## RuWTi<sub>2</sub>O<sub>8</sub> [Cm, monoclinic]
PET-MAD-S 1.6 (machine-learned potential) results
polycrystalline shear modulus in the Voigt-Reuss-Hill approximation: 64.45 GPa
E<sub>VRH</sub>: 171.0 GPa
ν<sub>H</sub>: 0.327
longitudinal sound speed in the polycrystalline material: 6.571 km s⁻¹
shear sound speed (polycrystalline): 3.333 km s⁻¹
Debye temperature (elastic): 484.1 K